Ru(CO)₄/RuAl(100) (Al termination, CH₃ precoverage 5.6 nm⁻²) (1.07 nm² surface supercell) was studied in rev-vdW-DF2 (remark: the layer rearranges into a higher form than its reference, and a lower one may exist), where its maximum C–O bond distance in the adsorbate equals 1.31 Å.